{"formula": "Mg3FeAl9Si5", "sg": "P31m", "case": "Bi substituting for Si (site 2 of 2), 1 in 15", "xc": "r2SCAN+SOC", "density of states within about 0.4 eV of the Fermi level [states/eV per atom]": 0.227}